Simulation summary

Compound  Symmetry  System  Theory  Remark  Result
Sn-doped GaSb (F-43m, 5.5×10²⁰ cm⁻³, 3.12% of Sb sites substituted)  -  ordered neutral dopants, r2SCAN+rVV10 lattice parameters of the pristine host, spin-orbit coupling neglected  LAK on r²SCAN geometries  not checked against measurements  number of free holes per dopant 1
bulk LaCl3  P63/m  etch reaction LaCl3(s) + H2O(g) → LaCl2(OH)(g) + HCl(g)  rev-vdW-DF2//r²SCAN+rVV10  only r2SCAN+rVV10 has a lab check's verdict  overall reaction energy per atom removed 3.64 eV
AlSb  F-43m  vacancy on Al's site, charge -3  r²SCAN + T-matrix  not checked against measurements; the defect's scattering is probably a little low; a charged defect's resonance can depend on the cell's size; the change in the bonds probably reaches beyond the atoms calculated; a lower structure may have been missed; this charge state may not be the stable one  lowest resonant phonon-scattering frequency (sharp or broad, from the scattering phase shifts) 2.6 THz
Si(100)-(2×1) slab with one NH2 at the same end of every dimer in a row and one H at the opposite end  -  C atom (in C5H2F6O2; bonded to H and 2 C) of reacted hexafluoroacetylacetone (enol) (inserted into a surface Si-Si bond), surface coverage 0.85 nm⁻²  HSE06 ΔSCF on r²SCAN+rVV10 geometries  its lab check passed, but had no case like this; other products may be lower  core-level C 1s binding energy (from the vacuum level of the adsorbate-free surface, calibrated to one measured line) 289.20 eV
niobium cluster (n = 6) on a bare TaN(100) substrate in the distorted cubic phase  -  -  DFT-PBEsol  a soft, vacancy-free slab, unlike the real crystal; the same calculation in r2SCAN+rVV10 missed its lab check; reactions weren't searched for, so a lower one may exist  energy of a form that breaks surface bonds, relative to the lowest intact form -0.54 eV
hafnium(IV) carbide (HfC)  Fm-3m  Zn impurity, rich limits from the elemental reference phases or the onset of spontaneous vacancy formation, neglecting secondary compound phases  DFT-r2SCAN  this method missed its lab check  equilibrium activation energy of diffusion by Hf vacancies, from its most stable site (Hf-rich) 14.39 eV; equilibrium activation energy of diffusion by C vacancies, from its most stable site (Hf-rich) 3.67 eV; equilibrium activation energy of diffusion by Hf vacancies, from its most stable site (C-rich) 10.06 eV; equilibrium activation energy of diffusion by C vacancies, from its most stable site (C-rich) 5.11 eV
C  Fd-3m  Nb on C's site, charge -1, spin 1, about Td symmetry, nucleus: Nb with 12 C at 1.90 to 2.59 Å, part of the defect and with the most spin  DD-PBE0 on HSE06 geometries  not checked against measurements  quadrupole coupling eQVzz/h of ⁹³Nb 0.00 MHz
gallium mononitride (GaN)  -  magnesium–beryllium defect pair (Mg_Ga–Be_Ga), charge -1, spin 1/2, about C1 symmetry, nucleus: Ga with 4 N at 1.94 to 1.96 Å, 1.96 Å from the atom with the most spin  r²SCAN on HSE06 geometries  the isotropic part lacks core polarization; in a test radical the isotropic part was over 25% off the all-electron value  isotropic ⁶⁹Ga hyperfine coupling a -96.6 MHz; axial ⁶⁹Ga hyperfine coupling b (A∥ = a + 2b) -1.53 MHz